Simulation summary

Calculations on AuBO<sub>3</sub> (C2/c) with r²SCAN+rVV10 yield a density of 7.35 g/cm³, an energy above competing phases of 83 meV/atom and a cohesive energy of 5.03 eV/atom.
Calculations on Co<sub>3</sub>YB<sub>2</sub> (P6/mmm) with r2SCAN meta-GGA yield a density of 7.42 g/cm³, an energy above competing phases of 34 meV/atom, a cohesive energy of 5.52 eV/atom and a states at Fermi level of 0.32 per eV per atom.
With r²SCAN+D4, we obtain for AlGeSe (P-3m1) a density of 3.85 g/cm³ and an energy above competing phases of 22 meV/atom.
Calculations on Be<sub>3</sub>K<sub>2</sub>S<sub>4</sub> (P-4m2) with r2SCAN meta-GGA yield a density of 2.37 g/cm³, an energy above competing phases of 254 meV/atom and a cohesive energy of 3.83 eV/atom.